Calculated properties

HISS gives interstitial-type F defect near the boundary of non-crystalline Al2O3 on non-crystalline InGaZn4O7 (amorphous Al2O3 layer, 3.7 Å away from interface 1, bonded to 1 aluminum atom(s) when the charge is +1 and 2 when it is -1) (remark: one site in one model; a metastable level in HSE06; the same calculation in HSE06 missed its lab check) a thermodynamic transition level ε(0/-1) relative to the valence band maximum of amorphous InGaZn4O7 of 1.03 eV. TASK predicts that In substituting for Hf near the a-HfO2/a-InGaZn4O7 interface (distance to interface 1 = 2.6 Å, in a-HfO2, O coordination number 7) (remark: one site in one model; includes a wider rearrangement of the stack; involves a charge at which the stack's own anions bond to each other; the same calculation in HSE06 missed its lab check) has a thermodynamic transition level ε(+1/-1) relative to the valence band maximum of amorphous InGaZn4O7 of 0.49 eV.